Simulation summary

DFT-r2SCAN predicts that BiAlB₂S₆ (space group #1) has an ε_inf of 5.13.